Relaxed structures from a DFT study of a free-standing (001) film of 6 cation layers cut from polar orthorhombic (Pca21) HfO2; polar axis c, 1×2 cell, with 3 × (OH⁻ added on the positive face and H⁺ added on the negative face) per 52 Å² cell

They can include metastable forms, forms that only their symmetry keeps from distorting, and reference structures, such as a clean host or a free molecule. Many lattices were held, and may come from another functional. Learned potentials proposed many of the starting structures, and made any amorphous part.

A film (6 H, 24 Hf and 51 O atoms), relaxed in r2SCAN+rVV10:
81
Lattice="5.0147 0 0 0 10.4495 0 0 0 30.3" pbc="T T F"
H 3.047 4.689 6.992
O 2.314 4.102 7.233
H 1.209 7.523 7.38
O 1.762 1.193 7.469
H 0.471 2.656 7.511
O 1.942 6.884 7.504
O 4.953 3.288 8.031
O 4.96 8.78 7.973
O 4.343 5.88 8.316
Hf 2.993 2.44 8.438
Hf 1.107 5.128 8.657
Hf 3.534 7.621 8.715
Hf 0.854 10.398 8.754
O 4.147 0.893 9.021
O 2.388 9.161 9.666
O 2.503 3.891 9.839
O 1.876 1.446 10
O 2.055 6.492 9.993
O 0.184 4.498 10.567
O 4.434 7.287 10.63
O 0.21 9.84 10.779
Hf 3.397 0.264 10.97
Hf 3.513 5.445 11.131
Hf 1.227 8.086 11.233
Hf 1.161 2.871 11.345
O 4.366 1.957 11.574
O 2.742 9.236 12.319
O 2.599 4.052 12.402
O 2.145 1.281 12.502
O 2.236 6.659 12.483
O 4.626 5.914 12.989
O 0.405 8.62 13.17
O 0.454 3.322 13.372
Hf 3.641 2.453 13.557
Hf 3.687 7.689 13.653
Hf 1.336 5.152 13.781
Hf 1.41 10.306 13.845
O 4.621 0.751 14.147
O 2.919 3.929 14.933
O 2.787 9.126 14.913
O 2.363 1.41 14.99
O 2.421 6.504 14.997
O 4.768 7.173 15.468
O 0.558 4.619 15.674
O 0.676 9.877 16.024
Hf 3.859 0.31 16.203
Hf 1.545 2.856 16.211
Hf 3.802 5.425 16.245
Hf 1.483 7.951 16.246
O 4.68 2.216 16.572
O 2.98 9.155 17.408
O 2.326 1.347 17.451
O 2.671 3.946 17.634
O 2.474 6.608 17.563
O 4.827 5.88 17.948
O 0.561 8.359 18.074
O 4.569 0.511 18.366
Hf 1.406 10.218 18.448
Hf 3.727 2.315 18.838
Hf 3.842 7.755 18.817
Hf 1.491 5.256 18.92
O 0.395 3.441 19.23
O 2.183 1.128 19.89
O 2.353 9.014 19.872
O 2.737 6.543 20.142
O 0.278 6.181 20.336
O 2.716 3.893 20.398
O 4.811 8.946 20.629
O 4.521 1.51 20.797
Hf 1.113 2.634 21.094
Hf 3.313 10.286 21.161
Hf 1.331 7.724 21.399
Hf 3.877 5.339 21.519
O 0.174 3.998 22.191
O 2.198 1.374 22.414
O 2.46 9.003 22.447
O 2.223 6.017 22.6
O 4.722 7.011 22.637
H 1.523 5.395 22.859
H 4.05 7.612 22.993
H 1.954 1.122 23.308

A film (6 H, 24 Hf and 51 O atoms), relaxed in r2SCAN+rVV10:
81
Lattice="5.0147 0 0 0 10.4495 0 0 0 30.7" pbc="T T F"
H 3.565 9.43 7.019
H 1.962 2.124 7.346
O 2.63 1.464 7.598
H 3.782 4.888 7.734
O 3.082 8.996 7.731
O 3.029 4.271 7.828
O 0.018 6.198 8.375
O 0.622 3.327 8.611
O 4.974 0.695 8.745
Hf 1.793 10.439 8.894
Hf 3.935 2.46 9.034
Hf 1.482 5.015 9.068
Hf 4.158 7.807 9.174
O 0.9 8.662 9.35
O 2.622 6.575 10.036
O 2.441 1.349 10.25
O 2.935 3.914 10.333
O 3.105 9.33 10.306
O 0.587 4.708 11.004
O 4.759 2.041 11.057
O 4.779 7.284 11.155
Hf 1.62 8.141 11.34
Hf 1.516 2.868 11.531
Hf 3.785 5.476 11.566
Hf 3.867 0.291 11.667
O 0.685 9.886 11.841
O 2.287 6.646 12.68
O 2.436 1.455 12.766
O 2.802 4.069 12.835
O 2.901 9.172 12.814
O 0.473 3.325 13.478
O 4.609 5.961 13.491
O 4.603 0.743 13.724
Hf 1.403 10.305 13.918
Hf 1.351 5.147 14.012
Hf 3.714 2.562 14.106
Hf 3.66 7.713 14.138
O 0.497 8.523 14.25
O 2.189 1.375 15.24
O 2.675 3.966 15.344
O 2.216 6.553 15.286
O 2.727 9.256 15.329
O 0.291 4.615 15.976
O 4.49 2.111 16.08
O 4.437 7.191 16.068
Hf 1.313 2.851 16.439
Hf 1.185 8.095 16.452
O 0.409 10.026 16.516
Hf 3.53 0.303 16.591
Hf 3.538 5.462 16.639
O 2.044 1.439 17.782
O 2.648 9.233 17.825
O 2.093 6.659 17.864
O 2.364 3.96 18.023
O 4.442 5.878 18.391
O 0.192 8.412 18.402
O 4.305 0.848 18.569
Hf 1.011 10.259 18.743
Hf 3.47 7.784 19.127
Hf 3.234 2.414 19.349
Hf 1.141 5.289 19.25
O 5.009 3.463 19.615
O 1.936 9.043 20.229
O 1.765 1.146 20.252
O 2.393 6.561 20.474
O 4.974 6.159 20.741
O 2.318 3.9 20.799
O 4.401 8.984 20.947
O 4.093 1.52 21.19
Hf 0.678 2.658 21.484
Hf 2.886 10.283 21.535
Hf 0.94 7.751 21.72
Hf 3.502 5.384 21.889
O 4.768 4.009 22.589
O 1.759 1.377 22.78
O 2.065 9.003 22.819
O 1.844 6.066 22.955
O 4.328 7.065 22.977
H 1.147 5.447 23.225
H 3.651 7.657 23.339
H 1.528 1.138 23.681
